KTeOF$_3$ (P4$_2$/n, no. 86)
functional: r²SCAN
K RMS displacement per axis at 0 K: 0.066 Å
Te RMS displacement per axis at 0 K: 0.039 Å
O RMS displacement per axis at 0 K: 0.062 Å
F RMS displacement per axis at 0 K: 0.076 Å

β-Nb$_2$C
functional: r²SCAN
Nb RMS displacement per axis at 0 K: 0.032 Å
C RMS displacement per axis at 0 K: 0.051 Å

AlOCl (Pmmn, no. 59)
functional: r2SCAN+rVV10
Al RMS displacement per axis at 0 K: 0.045 Å
O RMS displacement per axis at 0 K: 0.051 Å
Cl RMS displacement per axis at 0 K: 0.053 Å

Y$_2$MgSe$_4$ spinel
functional: r2SCAN+rVV10
Y RMS displacement per axis at 0 K: 0.042 Å
Mg RMS displacement per axis at 0 K: 0.060 Å
Se RMS displacement per axis at 0 K: 0.044 Å

Sr$_2$CaS$_3$ (P$\bar{3}$m1, no. 164)
functional: r2SCAN+rVV10
Sr RMS displacement per axis at 0 K: 0.042 Å
Ca RMS displacement per axis at 0 K: 0.051 Å
S RMS displacement per axis at 0 K: 0.053 Å

beta′-AuZn
functional: r²SCAN
Au RMS displacement per axis at 0 K: 0.042 Å
Zn RMS displacement per axis at 0 K: 0.051 Å

SmPd2Al3 intermetallic (P6/mmm, No. 191)
functional: r²SCAN
Sm RMS displacement per axis at 0 K: 0.035 Å
Pd RMS displacement per axis at 0 K: 0.038 Å
Al RMS displacement per axis at 0 K: 0.053 Å

Ni$_2$NbBO$_6$ (Pnma, no. 62)
functional: r2SCAN+U
Ni RMS displacement per axis at 0 K: 0.038 Å
Nb RMS displacement per axis at 0 K: 0.031 Å
B RMS displacement per axis at 0 K: 0.050 Å
O RMS displacement per axis at 0 K: 0.052 Å

Al$_2$GeTe (I$\bar{4}$2d, no. 122)
functional: r2SCAN+rVV10
Al RMS displacement per axis at 0 K: 0.056 Å
Ge RMS displacement per axis at 0 K: 0.044 Å
Te RMS displacement per axis at 0 K: 0.039 Å

LiScS$_2$ (R$\bar{3}$m, no. 166)
functional: r²SCAN
Li RMS displacement per axis at 0 K: 0.108 Å
Sc RMS displacement per axis at 0 K: 0.047 Å
S RMS displacement per axis at 0 K: 0.050 Å

Hf$_2$TiC$_3$ (P$\bar{3}$m1, no. 164)
functional: r²SCAN
Hf RMS displacement per axis at 0 K: 0.025 Å
Ti RMS displacement per axis at 0 K: 0.038 Å
C RMS displacement per axis at 0 K: 0.051 Å

ZnN$_4$H$_8$Cl$_2$ (C2/m, no. 12)
functional: r2SCAN+rVV10
Zn RMS displacement per axis at 0 K: 0.052 Å
N RMS displacement per axis at 0 K: 0.066 Å
H RMS displacement per axis at 0 K: 0.137 Å
Cl RMS displacement per axis at 0 K: 0.062 Å

CaBiO$_2$Cl (P2$_1$/m, no. 11)
functional: r²SCAN
Ca RMS displacement per axis at 0 K: 0.049 Å
Bi RMS displacement per axis at 0 K: 0.033 Å
O RMS displacement per axis at 0 K: 0.059 Å
Cl RMS displacement per axis at 0 K: 0.064 Å

Mg$_2$FeF$_6$ (P4$_2$/mnm, no. 136)
functional: r2SCAN+U
Mg RMS displacement per axis at 0 K: 0.050 Å
Fe RMS displacement per axis at 0 K: 0.042 Å
F RMS displacement per axis at 0 K: 0.061 Å

AuAl$_5$Te$_8$ (P$\bar{4}$2m, no. 111)
functional: r2SCAN+rVV10
Au RMS displacement per axis at 0 K: 0.049 Å
Al RMS displacement per axis at 0 K: 0.055 Å
Te RMS displacement per axis at 0 K: 0.041 Å

Sc2SeS2 (Immm)
functional: r²SCAN
Sc RMS displacement per axis at 0 K: 0.047 Å
Se RMS displacement per axis at 0 K: 0.048 Å
S RMS displacement per axis at 0 K: 0.050 Å

Ca$_3$GeN$_3$ (R$\bar{3}$, no. 148)
functional: r²SCAN
Ca RMS displacement per axis at 0 K: 0.047 Å
Ge RMS displacement per axis at 0 K: 0.035 Å
N RMS displacement per axis at 0 K: 0.059 Å

KLaSiS4 (P21)
functional: r2SCAN+rVV10
K RMS displacement per axis at 0 K: 0.069 Å
La RMS displacement per axis at 0 K: 0.040 Å
Si RMS displacement per axis at 0 K: 0.050 Å
S RMS displacement per axis at 0 K: 0.057 Å

Gd$_2$GeCl$_2$ (P$\bar{3}$m1, no. 164)
functional: r2SCAN+rVV10
Gd RMS displacement per axis at 0 K: 0.035 Å
Ge RMS displacement per axis at 0 K: 0.040 Å
Cl RMS displacement per axis at 0 K: 0.057 Å

BaCa2Ti2H14 (I4/mmm)
functional: r²SCAN
Ba RMS displacement per axis at 0 K: 0.039 Å
Ca RMS displacement per axis at 0 K: 0.050 Å
Ti RMS displacement per axis at 0 K: 0.041 Å
H RMS displacement per axis at 0 K: 0.135 Å

La$_5$Y$_3$O$_{12}$ (I2$_1$2$_1$2$_1$, no. 24)
functional: r²SCAN
La RMS displacement per axis at 0 K: 0.032 Å
Y RMS displacement per axis at 0 K: 0.035 Å
O RMS displacement per axis at 0 K: 0.058 Å

Zn4O3S (I-42m)
functional: r²SCAN
Zn RMS displacement per axis at 0 K: 0.044 Å
O RMS displacement per axis at 0 K: 0.055 Å
S RMS displacement per axis at 0 K: 0.048 Å

Ag$_2$FeScO$_4$ (P$\bar{3}$m1, no. 164)
functional: r2SCAN+U
Ag RMS displacement per axis at 0 K: 0.043 Å
Fe RMS displacement per axis at 0 K: 0.041 Å
Sc RMS displacement per axis at 0 K: 0.041 Å
O RMS displacement per axis at 0 K: 0.054 Å

Rb2Li14Pb3O14 (Immm)
functional: r²SCAN
Rb RMS displacement per axis at 0 K: 0.054 Å
Li RMS displacement per axis at 0 K: 0.080 Å
Pb RMS displacement per axis at 0 K: 0.028 Å
O RMS displacement per axis at 0 K: 0.059 Å